Calculated properties

GW (G0W0@PBEsol) predicts that YGaN₂ in #156 has a calculated minimum vertical band gap of 1.738 eV. PBE gives Zn₂MgO₃ in #164 (at 6 GPa) a cell volume per atom of 9.7 Å^3/atom. PBE predicts that CLLC (Cs₂LiLaCl₆) in #123 (-3% biaxial strain in the (001) plane, other dimensions held) has an average distance from each atom to its closest neighbor of 2.819 Å, a minimum first-shell distance around Cs of 3.680 Å and a first-shell Cs bond distance (max.) of 3.835 Å. mBJ predicts that GaScYN₃ in #44 has an electron band mass of 0.47 m₀. LDA gives ordered Ge₀.₇₅Sn₀.₂₅ in #225 (on the lattice of Ni3Sn) a D(E) averaged from about 0.2 eV below to about 0.2 eV above E_F of 0.407 states/eV per atom and a mean Fermi speed of 14.91 10⁵ m/s. LDA gives palladium bromide (PdBr₂) in #15 a hole eff. mass (directional harmonic avg.) of 1.350 m₀. PBEsol predicts that NaInO in #123 (+0.5% biaxial strain in the (001) plane) has a unit-cell parameter a of 3.363 Å, a cell parameter along the c axis of 4.442 Å, a calculated density of 5.083 g/cc, an average distance from each atom to its closest neighbor of 2.273 Å, a minimum first-shell distance around In of 2.221 Å and a first-shell In bond distance (max.) of 2.221 Å. MACE-MPA-0 (machine-learned potential) predicts that ScB₃O₆ in #5 has a frequency of the lowest Γ-point optical mode (negative values denote imaginary frequencies) of 130.7 cm⁻¹. PBEsol gives ordered Sn₀.₁Si₀.₉ in #160 a cell volume per atom of 21.3 Å^3/atom. WC predicts that NiSi2 in Fm-3m (-1% biaxial strain in the (111) plane) has a D(E) averaged from about 0.2 eV below to about 0.2 eV above E_F of 0.303 states/eV per atom and a mean Fermi speed of 6.568 10⁵ m/s. SevenNet-0 (machine-learned potential) predicts that ordered In₀.₈Al₀.₂N in #139 has a frequency of the lowest Γ-point optical mode (negative values denote imaginary frequencies) of -307.7 cm⁻¹. rev-vdW-DF2 gives W3SnS6Se2 in Pm (+1% biaxial strain in the (001) plane) a D(E) averaged from about 0.4 eV below to about 0.4 eV above E_F of 0.183 states/eV per atom.